Simulation summary

ZrAl3-type Pd3In [I4/mmm]
functional: PBEsol with the coupling to phonons
electronic specific heat coefficient γ: 1.72 mJ/(mol K²)

CaSc2Se4 [P2/m]
functional: DFT-HSE06
computed band gap: 1.54 eV

K2CdO2 [Pbcn]
functional: GW (G₀W₀@r2SCAN)
computed band gap: 3.27 eV

NdOBr [P4/nmm], U: 5, valence: 3
functional: r2SCAN+U, with Nd³⁺ and U = 5 eV
energy position of the topmost occupied 4f state from r²SCAN+U: -2.8 eV
lowest empty 4f level in r2SCAN+U: 4.3 eV